{"compound": "KLiZnCl4", "space_group": "P21/m", "method": "r2SCAN+rVV10", "formation energy [eV/atom]": -1.86}
{"compound": "Ca3Pd8In", "space_group": "R3m", "method": "DFT-r2SCAN", "shear modulus [GPa]": 38.0, "Young's modulus [GPa]": 102, "Poisson ratio": 0.34, "density [g/cm³]": 8.16, "hydrostatic bulk modulus [GPa]": 110, "universal anisotropy index": 0.22}
{"compound": "Ca2Pt4GeAs3", "space_group": "P-4m2", "method": "DFT-r2SCAN", "formation energy [eV/atom]": -0.78}
{"compound": "Ca4Co2NiC5", "space_group": "C2/m", "method": "DFT-r2SCAN", "mean Bader charge (Ca) [e]": 1.43, "mean Bader charge (Co) [e]": -0.20, "mean Bader charge (Ni) [e]": -0.14, "mean Bader charge (C) [e]": -1.03}